At the r²SCAN+U level, Ac2FeNpO8 (P-1) shows a m*_h (8° off [01−1]) of 4.0 m_e, a m_h* (20° from b) of 10 m_e and a hole effective mass at 6° from the normal to the bc plane of 11 m_e.